With r2SCAN+rVV10, we obtain for Rb₂Nd₂PaS₆ (space group No. 12) a site-projected moment m(Pa), neglecting 4f moments of 0.89 μ_B.